First-principles data

Formula & Symmetry & Functional & Result \\
\hline
monoclinic NbNi₂ & C2/m, monoclinic & N12 & density of states within about 0.4 eV of the Fermi level 0.724 states/eV per atom \\
orthorhombic CoNiCuIn & Pmmm, orthorhombic & optB86b-vdW & density of states within about 0.4 eV of the Fermi level 1.076 states/eV per atom; spin polarisation near the Fermi level -50.49 %; largest spin moment on one atom 0.957 μB \\